Simulation summary

With r²SCAN-D4/SMD//B3LYP-D4, we obtain for the aqueous-phase scission of the Si-C linkage by H3PO4 in the Si(OH)3-CH3 cluster representing a low-κ SiCOH dielectric (3 further explicit waters, etchant at 1 mol/L, an alternative to the lowest path found, direct path with no adduct) (remark: this method missed its lab check) a Gibbs energy barrier at 25 °C (largest rise from the reactants or any minimum reached first) of 166.6 kJ/mol.

With PBE0-D3(BJ)/SMD//B3LYP-D4, we obtain for F⁻ attack on a Si(OSiH3)(OH)2-OH cluster representing SiO2 with Si–O bond rupture in aqueous medium (3 further explicit waters, etchant at 1 mol/L, associative path) (remark: this method missed its lab check) a Gibbs energy barrier at 25 °C (largest rise from the reactants or any minimum reached first) of 77.2 kJ/mol and a log10 of the Eyring rate per bond in s⁻¹ (25 °C, 1 mol/L of etchant) of -0.7.

With PBE0-D3(BJ)/SMD//B3LYP-D4, we obtain for the aqueous cleavage of the Ga-O bond of Ga(OH)2(H2O)-OZn(OH)(H2O)2 (a cluster model of an oxide of In, Ga, Zn or Sn, such as IGZO or ITO) by HF with H3O⁺ (3 further explicit waters, etchant at 1 mol/L, its parts already together, a path on which the metal first binds the new group) (remark: this method missed its lab check; the metal has fewer neighbors than in many solids, so may react far more easily than its film; the metal may hold too few waters; ωB97M-V's barriers on metals are below measured ones; forms with a further bridge, which can be much lower, were left out) a Gibbs energy barrier at 25 °C (largest rise from the reactants or any minimum reached first) of 57.7 kJ/mol and a log10 of the Eyring rate per bond in s⁻¹ (25 °C, 1 mol/L of preassociated etchant) of 2.7.

Calculations on the oxidation of the Si-Si bond in the silicon cluster model Si(OH)3-SiH3 by HOCl in aqueous solution (3 further explicit waters, etchant at 1 mol/L, one-step oxidation) with LC-ωPBE-D3(BJ)/SMD//B3LYP-D4 (remark: this method missed its lab check) yield a Gibbs energy barrier at 25 °C (largest rise from the reactants or any minimum reached first) of 78.5 kJ/mol and a log10 of the Eyring rate per bond in s⁻¹ (25 °C, 1 mol/L of etchant) of -1.0.

Calculations on aqueous-phase Si–N bond cleavage by H2O, aided by ethylenediamine, in the SiN_x model cluster Si(NH2)3-N(SiH3)2 (3 further explicit waters, etchant at 1 mol/L, an alternative to the lowest path found, associative path) with LC-ωPBE-D3(BJ)/SMD//B3LYP-D4 (remark: this method missed its lab check; ωB97M-V's Si-N barriers are far below those from measured etch rates) yield a Gibbs energy barrier at 25 °C (largest rise from the reactants or any minimum reached first) of 95.5 kJ/mol.

With r²SCAN-D4/SMD//B3LYP-D4, we obtain for cleavage of the Y–O bond of Y(OH)2(H2O)–OSi(OH)3, a molecular model of yttrium silicate, by H2O2 in aqueous solution with retention of the O–O linkage (3 further explicit waters, etchant at 1 mol/L, an alternative to the lowest path found, a path on which the metal first binds the new group) (remark: this method missed its lab check; the metal has fewer neighbors than in many solids, so may react far more easily than its film; the metal may hold too few waters; ωB97M-V's barriers on metals are below measured ones; forms with a further bridge, which can be much lower, were left out) a Gibbs energy barrier at 25 °C (largest rise from the reactants or any minimum reached first) of 53.4 kJ/mol.

With LC-ωPBE-D3(BJ)/SMD//B3LYP-D4, we obtain for the aqueous cleavage of the W-O bond of WO2(OH)-OWO2OH (a cluster model of WO3) by OH⁻ (2 further explicit waters, etchant at 1 mol/L, hydrolysis) (remark: this method missed its lab check; the metal has fewer neighbors than in many solids, so may react far more easily than its film; the metal may hold too few waters; ωB97M-V's barriers on metals are below measured ones; forms with a further bridge, which can be much lower, were left out) a Gibbs energy barrier at 25 °C (largest rise from the reactants or any minimum reached first) of 15.6 kJ/mol and a log10 of the Eyring rate per bond in s⁻¹ (25 °C, 1 mol/L of etchant) of 10.1.

With ωB97M-V/SMD//B3LYP-D4, we obtain for the wet-chemical oxidation of the Ge-H bond in a Ge(SiH3)2(OH)-H cluster representing SiGe by aqueous HO2⁻ (3 further explicit waters, etchant at 1 mol/L, an alternative to the lowest path found, one-step oxidation) (remark: this method missed its lab check; probably too high, as this functional overestimates saddles with a long O-O bond; ωB97M-V's barriers for Ge and SiGe are far above those from measured etch rates) a Gibbs energy barrier at 25 °C (largest rise from the reactants or any minimum reached first) of 129.5 kJ/mol.

With ωB97M-V/C-PCM//B3LYP-D4, we obtain for the cleavage of the Si–Si bond in the Si cluster model SiH(SiH3)F-SiH3 by aqueous OH⁻ (3 further explicit waters, etchant at 1 mol/L, an alternative to the lowest path found, associative path) (remark: this method missed its lab check) a Gibbs energy barrier at 25 °C (largest rise from the reactants or any minimum reached first) of 36.3 kJ/mol.

With LC-ωPBE-D3(BJ)/SMD//B3LYP-D4, we obtain for the aqueous cleavage of the Si-C bond of Si(OH)3-C≡CH (a cluster model of a low-k film, as made or after a plasma) by HF2⁻ (3 further explicit waters, etchant at 1 mol/L, associative path) (remark: this method missed its lab check; B3LYP-D4 and ωB97M-V disagree, so the saddle may be misplaced) a Gibbs energy barrier at 25 °C (largest rise from the reactants or any minimum reached first) of 70.3 kJ/mol and a log10 of the Eyring rate per bond in s⁻¹ (25 °C, 1 mol/L of etchant) of 0.5.

Calculations on the aqueous oxidation of the Si-Si bond of Si(SiH3)(OH)2-SiH3 (a cluster model of silicon) by peracetic acid with HF (3 further explicit waters, etchant at 1 mol/L, its parts already together, an alternative to the lowest path found, multistep oxidation) with ωB97M-V/C-PCM//B3LYP-D4 (remark: this method missed its lab check) yield a Gibbs energy barrier at 25 °C (largest rise from the reactants or any minimum reached first) of 79.0 kJ/mol.

With LC-ωPBE-D3(BJ)/SMD//B3LYP-D4, we obtain for rupture of the Si–O linkage of Si(OSiH3)(OH)2-OSiH3 (a molecular model of SiO2) in water on attack by HO2⁻ (whose O–O linkage stays intact) (3 further explicit waters, etchant at 1 mol/L, associative path) (remark: this method missed its lab check) a Gibbs energy barrier at 25 °C (largest rise from the reactants or any minimum reached first) of 72.8 kJ/mol and a log10 of the Eyring rate per bond in s⁻¹ (25 °C, 1 mol/L of etchant) of 0.0.